Computed values

Compound; Symmetry; System; Method; Cell volume per atom [A^3/atom]
SrCuTeO6; P-31c; -; BEEF-vdW; 14.3
SnTeS4; P-1; +0.5% biaxial strain in the (100) plane; SevenNet-l3i5+D3(BJ) (machine-learned potential); 23.7